Calculated properties

Formula & Space group & System & Theory & Remark & Result \\
\hline
dissociation of adsorbed MoON into adsorbed MoN and O on Mo/N-terminated β-Mo$_{2}$N(001) & - & - & RPBE//rev-vdW-DF2 & - & transition-state energy relative to the adsorbed reactant 1.31 eV \\
interstitial molecular O$_{2}$ in amorphous indium gallium oxide (In:Ga = 1:2) & - & next to a void, where at charge 0 it settles as molecular O$_{2}$ in the triplet state, both O atoms lacking bonds to metal cations & HISS & a learned potential made the glass; not checked against measurements, and a related check on crystals missed; one site in one model; includes a lasting rearrangement of the glass & effective U of the defect 0.23 eV \\
the gas-phase reaction BH3 → BH2 + H & - & - & ωB97M(2)//PBE0-D3(BJ) & not checked against measurements & DH_298 (bond dissociation enthalpy) 441.0 kJ/mol \\
cubic Laves phase Al$_{2}$La & Fd$\bar{3}$m & orientation-averaged, single crystal, diffuse surface scattering (p = 0) & RPBE + a Boltzmann size-effect model & not checked against measurements; its bulk resistivity comes from a calculation that missed its lab check & ρ(295 K) of a square wire, w = h = 5 nm 88.9 μΩ cm; ρ(295 K) of a square wire, w = h = 10 nm 72.2 μΩ cm; ρ(295 K) of a square wire, w = h = 20 nm 64.1 μΩ cm; ρ(295 K) of a square wire, w = h = 50 nm 59.4 μΩ cm \\
gas-phase dissociative ionization e⁻ + AlMe2(NH3) → AlMe(NH3) + CH3⁺ + 2 e⁻ & - & - & B2GP-PLYP-D3(BJ)//ωB97X-D3(BJ) & not checked against measurements & reaction threshold energy from thermochemistry at 0 K 12.05 eV \\
bare copper(111) & - & reaction SiH2(NEt2)2 → SiH(NEt2)2* + H* (SiH2(NEt2)2 = bis(diethylamino)silane), 1.48 nm² supercell & optB88-vdW//r2SCAN+rVV10 & not checked against measurements & ΔE$_{r}$ for forming the adsorbed products from the non-interacting reactants, with the surface annealed -1.47 eV \\
gaseous CoOCl2 & - & name: dichlorooxocobalt & binary-encounter-Bethe (BEB) theory on Hartree-Fock orbitals with an ωB97M-V threshold & not checked against measurements; Hartree-Fock's electronic state may differ from DFT's & total electron ionization cross section at 100 eV 9.30 Å²; total electron ionization cross section at 200 eV 7.72 Å²; total electron ionization cross section at 500 eV 4.78 Å²; total electron ionization cross section at 1000 eV 2.97 Å² \\
OH-terminated amorphous SiO$_{2}$ (4.1 OH nm⁻²) & - & reaction [C2H2N3]* + MoO2Cl2 → Cl* + [C2H2N3]MoO2Cl at a full inhibitor layer of 1,2,4-triazole (bound by triazole + OH* → C2H2N3* + H2O; 3.4 per nm²), 1.45 nm² supercell & rev-vdW-DF2//r2SCAN+rVV10 & not checked against measurements; one patch of a glass that a learned potential made; the slab has a lower form & energy of the adsorbed products relative to the separated reactants -0.19 eV; overall energy change of reaction from isolated reactants to isolated products 0.40 eV \\
the product complex of the gas-phase silylation TaF5 + SiHCl3 → Ta(SiCl3)F4 + HF & - & singlet & ωB97M-V//ωB97X-D3(BJ) & not checked against measurements & H − H(separated reactants) at 298 K 129.5 kJ/mol \\
non-crystalline Al$_{2}$O$_{3}$ & - & one H2 molecule, at rest in the lowest-energy site of one cell, centered 2.56 Å from the nearest atom of the pristine glass, shortest contact H–O 2.28 Å & r2SCAN+rVV10 & a learned potential made the glass & QTAIM charge of the molecule -0.02 e; molecular bond length d 0.747 Å; maximum host-atom displacement 0.07 Å; host strain energy 0.02 eV \\
gas-phase reaction ZnMe(SMe) → ZnMe + SMe & - & - & a collision-limit estimate on r2SCAN-D4//PBE0-D3(BJ) & not checked against measurements & upper bound on log10(k∞/s⁻¹) at 200 °C -17.8; upper bound on log10(k∞/s⁻¹) at 300 °C -11.7; upper bound on log10(k∞/s⁻¹) at 400 °C -7.3 \\
NiSi (nickel monosilicide) & Pnma & gold on the nickel site & r²SCAN & - & Bader charge on Au -1.20 e; Au magnetic moment 0.0 μ_B; trace of the relaxation volume tensor 9.9 Å^3; closest Au-Si contact 2.41 Å; closest Au-Ni contact 2.66 Å \\
the Si vacancy on Rh/Si-terminated MnP-type RhSi(010) & - & ideal cut & r²SCAN & not checked against measurements; a lower path may exist & attempt frequency ν$_{0}$ (Vineyard) across [100] 54 THz; imaginary frequency at the top of the migration barrier across [100], given as a positive number 3.9 THz \\
hydroxylated ($\bar{1}$11) surface of monoclinic HfO$_{2}$ with 2.3 terminal and 2.3 bridging OH groups per nm² & - & C atom (bonded to 2 H, O and C) of intact adsorbed SiMe3(OEt), coverage = 0.76/nm2 & HSE06 ΔSCF on r2SCAN+rVV10 geometries & its lab check passed, but had no case like this & C 1s core-electron binding energy (CEBE) from the adsorbate-free substrate's vacuum level on a scale anchored to one measured line 291.71 eV \\
gas-phase Nb(OH)2⁺ production via e⁻ + Nb(OH)3 → Nb(OH)2⁺ + OH + 2e⁻ & - & - & B2GP-PLYP-D3(BJ)//ωB97X-D3(BJ) & not checked against measurements; a ground state's spin is unsure & reaction threshold energy from thermochemistry at 0 K 11.58 eV \\
a-MoO$_{3}$ surface (4.1 OH nm⁻²) representing the native oxide of molybdenum & - & reaction O-H* + MoCl5 → O-MoCl4* + HCl (with that O pulled off the surface), 1.46 nm² supercell, gas pressure 10 Pa & transition-state theory on optB88-vdW//r2SCAN+rVV10 & r2SCAN+rVV10 missed its lab check on sticking probabilities; an upper limit; from a constrained structure, not a true saddle; one patch of a glass that a learned potential made; other bonds change too; with estimated vibrations & log10 of the net rate per site in s⁻¹ at 150 °C, for this reaction in the absence of competing ones 3.3; log10 of the net rate per site in s⁻¹ at 250 °C, for this reaction in the absence of competing ones 2.8; log10 of the net rate per site in s⁻¹ at 350 °C, for this reaction in the absence of competing ones 2.3; log10 of the net rate per site in s⁻¹ at 450 °C, for this reaction in the absence of competing ones 1.9 \\
Ru(EtCp)2 adsorbed on bare anatase TiO2(101) & - & adsorbed as the whole molecule, 0.52 per square nanometre & r2SCAN+rVV10 & not checked against measurements & energy of adsorption, negative when adsorption is favorable -0.94 eV \\
a single Co adatom on Si(100)-(2×1), with one H on each dimer atom & - & - & r2SCAN+rVV10 & this method missed its lab check on barriers; a lower route may have been missed; it lies within the top layers, so is no ordinary adatom & adatom migration barrier for hopping in the most favourable direction 1.735 eV \\
wurtzite AlN & P63mc & interstitial C, in the lowest form on its migration path & GGA-PBEsol & a rival form or path lies close; not checked against measurements & P$_{min}$ (q = +2, E$_{F}$ at VBM), lowest principal value of the elastic dipole tensor P$_{ij}$ (P > 0 for expansion) 7.7 eV; middle of the three eigenvalues of the elastic dipole P, charge state q = +2, Fermi level pinned at the VBM, P > 0 for expansion 7.7 eV; maximum eigenvalue of the elastic dipole tensor P$_{ij}$ for q = +2 and E$_{F}$ = E$_{VBM}$ (positive = expansive) 29.5 eV \\
elementary step CO$_{2}$* → CO* + O* on Si-terminated MoSi$_{2}$(112) (tetragonal phase) at an initial O* coverage of 12.1 nm⁻² & - & surface cell area 1.24 nm² & RPBE//rev-vdW-DF2 & not checked against measurements; the surface itself rearranges; the layer rearranges into a higher form than its reference, and a lower one may exist; the layer has a lower arrangement that the search missed; may include a further rebuilding of the surface & ΔE$_{rxn}$ (species adsorbed separately) -0.06 eV \\
the gas-phase dissociative electron attachment e⁻ + P(tBu)Cl2 → P(tBu)Cl⁻ + Cl & - & - & B2GP-PLYP-D3(BJ)//ωB97X-D3(BJ) & not checked against measurements & reaction threshold energy from thermochemistry at 0 K 2.20 eV \\
Al-substituted m-phase HfO$_{2}$ (P21/c) with an Al cation fraction of 6.25% and a compensating O-vacancy fraction of 1.56% & - & polar-phase (111) in-plane lattice, ε$_{∥}$ = 0%, this phase in its lowest-energy epitaxial orientation, single quasirandom Hf$_{30}$Al$_{2}$O$_{63}$ supercell & r2SCAN+rVV10 & the monoclinic phase is strongly distorted & effective CN of Al 4.8; d$_{mean}$(Al), bond length 1.883 Å; effective CN of Hf 6.1; d$_{mean}$(Hf), bond length 2.107 Å; effective CN of O 3.1; d$_{mean}$(O), bond length 2.092 Å \\
pristine TiN(100) & - & tricarbonyl(trimethylenemethane)ruthenium adsorbed on a full inhibitor layer of butylphosphonic acid (bound by BuPO3H2 → PC4H10O3* + ½ H2; 5.6 per nm²), less one molecule per cell,, 1.78 nm² supercell & optB88-vdW//r2SCAN+rVV10 & not checked against measurements & adsorption energy for molecular (undissociated) adsorption, negative if favourable -0.69 eV \\
CuAl & C2/m & Cu on Al's site paired with one Al vacancy, cell with β = 125° & r2SCAN + transition-state theory with r2SCAN vibrations & this method missed its lab check on diffusion in compounds; its lowest form is Cu vacancy plus 2 × Cu on Al's site; a lower path may exist & log10(D$_{defect}$,a / cm² s⁻¹) at 300 °C -14.1 \\
CH$_{2}$NC(CH$_{3}$)NC* → CH$_{3}$CNCH$_{2}$* + CN* over Ni-terminated δ-Ni$_{2}$Si (100) (b < a < c) & - & - & optB88-vdW//rev-vdW-DF2 & not checked against measurements & ΔE$_{rxn}$ (species adsorbed separately) -0.39 eV \\
Al2Lu & Fd-3m & 0.2 at.% excess Lu & r2SCAN + transition-state theory with r2SCAN vibrations & this method missed its lab check on diffusion in compounds; a lower path may exist & diffusion activation energy Q at 300 °C for net transport of entire formula units (not tracer diffusion) 2.03 eV; lg(D/(cm²/s)) for net, non-tracer transport of entire formula units, T = 100 °C -31.3; lg(D/(cm²/s)) for net, non-tracer transport of entire formula units, T = 300 °C -21.7; lg(D/(cm²/s)) for net, non-tracer transport of entire formula units, T = 400 °C -19.1; pre-exponential factor of the net-transport (non-tracer) diffusion coefficient of whole formula units 0.0001 cm²/s; formula-unit diffusion activation volume for net mass transport, not tracer diffusion 0.67 atomic volumes \\
CH$_{3}$F* dissociation to CH$_{3}$* + F* on the CoAl(110) surface exposing both Al and Co & - & - & harmonic transition-state theory on optB88-vdW//rev-vdW-DF2 & the same calculation in rev-vdW-DF2 missed its lab check on barriers & base-10 logarithm of the forward reaction rate constant in s⁻¹ at 200 °C 5.9; base-10 logarithm of the forward reaction rate constant in s⁻¹ at 300 °C 7.2; base-10 logarithm of the forward reaction rate constant in s⁻¹ at 400 °C 8.2; 300 °C reverse rate constant per site at unit coverages, log10(k/s⁻¹) -5.3; reactive sticking coefficient at 300 °C (log10) -4.9 \\
underdense amorphous InGaZnO$_{4}$ of density 5.24 g/cm³ & - & O atom (bonded to 1 In and 2 Ga; 2.84 Å from the defect) at interstitial H (charge -1; as H on metal; nearest metals Ga at 1.6 Å, Ga at 2.5 Å, In at 2.7 Å, Ga at 3.2 Å and Ga at 3.8 Å) & r²SCAN & not checked against measurements; a learned potential made the glass; usually not the lowest form at this charge; without the cell's charged background, about 0.2 eV higher per unit of positive charge; with the core hole its sign may differ & O 1s binding energy shift without final-state effects, relative to the O average in the defect-free film 0.41 eV; change in the atom's initial-state O 1s binding energy on introducing the defect 0.01 eV \\
Σ29 (520)[001] symmetric tilt grain boundary in bcc Mo & - & - & r²SCAN & - & r$_{max}$ of interstitial sites (site centre to nearest nucleus) 2.15 Å \\
gaseous RuCl3(OH) & - & name: trichloro(hydroxo)ruthenium & ωB97M-V//ωB97X-D3(BJ) & - & energy change of the cation on relaxation from the neutral geometry -0.13 eV; E(anion//anion) − E(anion//neutral) -1.21 eV \\
Er-substituted m-phase Hf$_{0.5}$Zr$_{0.5}$O$_{2}$ (P21/c) with an Er cation fraction of 6.25% and a compensating O-vacancy fraction of 1.56% & - & polar-phase (001) in-plane lattice, ε$_{∥}$ = -2%, this phase in its lowest-energy epitaxial orientation, single quasirandom Hf$_{15}$Zr$_{15}$Er$_{2}$O$_{63}$ supercell & LDA & not checked against measurements; 4f levels left out & calculated E$_{g}$ (counting any defect levels) 3.61 eV \\
wurtzite-structure Zn$_{0.67}$Mg$_{0.33}$O with 4.17% cation-site occupancy by scandium and 2.08% charge-compensating metal-site vacancies & - & zero stress, single Zn$_{29}$Mg$_{16}$Sc$_{2}$O$_{48}$ SQS, monodomain state & GGA-PBEsol & the same calculation in r2SCAN+rVV10 missed its lab check; functionals disagree widely & piezoelectric coefficient d$_{33}$ 25.2 pm/V; d$_{33,f}$ with in-plane substrate clamping, along c 12.75 pm/V \\